DFT results

When a Si atom (bonded to 1 H at 1.58 Å and 3 Si at 2.30 to 2.33 Å; bonded to the added H; 7.5 Å into the Si from the interface) at interstitial H (charge +1; 8.1 Å into the Si from the interface) in a stack of (001)Si/SiO$_2$ structure at 1.5% equibiaxial compressive strain is calculated with HSE06 ΔSCF (remark: atoms' shifts narrowly missed their lab check; one small model of the interface; the frozen core made Si's shifts 12% too large in test molecules), the Si 2p chemical shift relative to the same atom in the absence of the defect is 1.11 eV. We ran HSE06 ΔSCF on a Si atom (bonded to 4 C at 1.88 to 1.89 Å; 5.8 Å into the 4H-SiC from the interface at the Si face (0001) of 4H-SiC) in a stack of Al$_2$O$_3$ on (0001)-oriented SiC (4H polytype) (remark: atoms' shifts narrowly missed their lab check; one small model of the interface; the frozen core made Si's shifts 12% too large in test molecules) and found that its Si 2p CLS vs. mean BE inside 4H-SiC is 0.00 eV. We ran HSE06 ΔSCF on r²SCAN geometries on substitutional B in silicon (charge -1, atom: Si with 1 B at 2.08 Å and 3 Si at 2.39 Å, 2.1 Å from the defect) (remark: such values missed their lab check; one k-point can split like atoms by about 0.3 eV; the frozen core may make Si's shifts 10 to 20% too large) and found that its Si 2p binding energy shift with respect to the pristine bulk is -0.32 eV. We ran r²SCAN ΔSCF on N on O's site in alpha-quartz SiO2 (P3221) (charge -1, atom: Si with 1 N at 1.62 Å and 3 O at 1.65 to 1.66 Å, 1.6 Å from the defect) (remark: such values missed their lab check; the frozen core may make Si's shifts 10 to 20% too large) and found that its Si 2p binding energy shift with respect to the pristine bulk is -2.46 eV, its Si 2p BE shift due to initial-state effects, relative to the perfect lattice is -2.21 eV and its core-hole screening component of the silicon 2p XPS chemical shift vs. the defect-free crystal is -0.25 eV. When a Si atom (bonded to 2 O at 1.61 to 1.82 Å and 2 N at 1.71 to 1.73 Å; 2.4 Å from the defect's centre; 1.6 Å into the amorphous SiO2 from the interface at the Si face (0001) of 4H-SiC) at an O vacancy (charge +2; 3.0 Å into the amorphous SiO2 from the interface at the Si face (0001) of 4H-SiC) in a stack of nitrided SiO$_2$ on the (0001) and (000-1) faces of 4H-SiC is calculated with r²SCAN ΔSCF on HSE06 geometries (remark: atoms' shifts narrowly missed their lab check; one small model of the interface; the frozen core made Si's shifts 12% too large in test molecules), the Si 2p chemical shift relative to the same atom in the absence of the defect is 1.93 eV. When H at an interstitial site neighboring H at an interstitial site in beta-silicon nitride (P6$_3$/m) (charge 0, atom: Si with 4 N at 1.73 to 1.74 Å, 3.7 Å from the defect) is calculated with r²SCAN ΔSCF (remark: such values missed their lab check; the frozen core may make Si's shifts 10 to 20% too large), the Si 2p binding energy shift with respect to the pristine bulk is 0.01 eV, the Si 2p BE shift due to initial-state effects, relative to the perfect lattice is 0.02 eV and the core-hole screening component of the silicon 2p XPS chemical shift vs. the defect-free crystal is -0.01 eV. We ran r²SCAN ΔSCF on HSE06 geometries on a Si atom (bonded to 4 O at 1.59 to 1.73 Å; 3.2 Å from the defect's centre; 0.9 Å into the amorphous SiO2 from the interface) at an O vacancy (charge +2; 3.5 Å into the amorphous SiO2 from the interface) in a stack of monoclinic HfO$_2$(001) film on an amorphous SiO$_2$ substrate (remark: atoms' shifts narrowly missed their lab check; one small model of the interface; includes a wider rearrangement of the stack; atoms move off their sites; the frozen core made Si's shifts 12% too large in test molecules) and found that its Si 2p binding energy shift relative to the average inside the defect-free amorphous SiO$_2$ is 0.46 eV. When a Si atom (bonded to 3 O at 1.61 to 1.64 Å and 1 N at 1.73 Å; 0.8 Å into the amorphous SiO2 from the interface) in a stack of SiO2 on Si3N4 (model 2) is calculated with PBEsol ΔSCF on HSE06 geometries (remark: atoms' shifts narrowly missed their lab check; one small model of the interface; the frozen core made Si's shifts 12% too large in test molecules; includes this model's interface dipole), the E$_B$ − ⟨E$_B$⟩ for Si 2p (average taken inside the amorphous Si$_3$N$_4$) is 1.22 eV, the Si 2p XPS shift (initial-state part, referenced to the average peak position inside the amorphous Si$_3$N$_4$ film) is 0.64 eV and the final-state part of the Si 2p CLS (vs. a-Si$_3$N$_4$ interior mean) is 0.58 eV.